{"formula": "Sr-Y-Pd-Sn compound Sr2YPd4Sn3", "sg": "P-4m2", "xc": "r2SCAN", "bulk modulus [GPa]": 77}
{"formula": "Zr-Al compound Zr2Al3", "sg": "Fdd2", "xc": "r2SCAN", "bulk modulus [GPa]": 115}